First-principles data

When orthorhombic WTi2VS8 (Cmm2) is calculated with DFT (PBEsol), the E_form is -0.9 eV/atom. When LiOsCa2O6 (Fm-3m) is calculated with MACE-MPA-0 (machine-learned potential), the E_form is -2.1 eV/atom. We ran PBE+U on monoclinic Mn9CrV2O16 (C2/m) and found that its E_form is -2.2 eV/atom. We ran PET-OMAD-S (machine-learned potential) on monoclinic K2Bi4S7 (C2/c) and found that its E_form is -0.6 eV/atom.